Calculated properties

[r2SCAN] Sc3In2GaN6 (space group P3m1), +2.25% shear strain between [1-100] and [0001]: theoretical Eg = 1.61 eV
[LDA] TiCs₂Cl₄Br₂ (space group #12), keeping the Cs₂HfCl₄Br₂ lattice: theoretical Eg = 1.81 eV
[r²SCAN+SOC] Ag₆AsPS₈ (space group #6): theoretical Eg = 1.05 eV
[PBEsol] Al₇GaBa₂ (space group #115): theoretical Eg = 0.00 eV
[r2SCAN] Ca2CO4 (space group Pnma), on the lattice of Ca2SiO4: theoretical Eg = 3.72 eV
[HSE06] Al₃GaN₃P (space group #38), under an applied pressure of 5 GPa: theoretical Eg = 0.37 eV
[HSEsol] Ca2Mg3Cu (space group R-3m): theoretical Eg = 0.00 eV
[HSE06] Ba2CaGeTe4 (space group P2/m): theoretical Eg = 2.27 eV
[HSE06] Ge₅SSe₃Te (space group #160), under an applied pressure of 3 GPa: theoretical Eg = 0.57 eV
[HSE06] Cd₅S₂Se₂Te (space group #160): theoretical Eg = 0.00 eV
[HSE06] InScN₂ (space group #115), +0.75% uniaxial deformation along [001]: theoretical Eg = 2.28 eV
[DSH] Sn₂O₃ (space group #148): theoretical Eg = 3.86 eV
[HSE06] Bi₂O₂Te (space group #139), +1.6% biaxial strain parallel to (110), zero out-of-plane strain: theoretical Eg = 0.19 eV
[M06-SX] Cs2H2FCl3 (space group Fmm2): theoretical Eg = 6.15 eV
[PBEsol] AuSrAs (space group #63) (remark: doubtful: the gap is so narrow that the bands may be crossed or inverted): theoretical Eg = 0.05 eV
[HSEsol] SnSeTe (space group P-3m1): theoretical Eg = 0.00 eV
[r²SCAN+D3(BJ)-ATM] RbCs₃Se₂ (space group #115), under an applied pressure of 0.5 GPa: theoretical Eg = 2.16 eV
[r²SCAN+D4] Al₆Mg₂CaC₆ (space group #162): theoretical Eg = 1.97 eV
[B3LYP] AlSCl (space group #156): theoretical Eg = 5.48 eV
[HSE06] CuYCl4 (space group I-4): theoretical Eg = 4.48 eV
[ωB97X] Ga₄TeS₃ (space group #156), (0001)-plane biaxial strain: -2.25%: theoretical Eg = 4.82 eV
[MS-PBEl] NbS (space group #187): theoretical Eg = 0.00 eV
[GW (G₀W₀@r²SCAN)] SnSi₃ (space group #115), -1.5% uniaxial deformation along [100]: theoretical Eg = 0.60 eV
[HISS+SOC] AgCu₂Y₃ (space group #123): theoretical Eg = 0.00 eV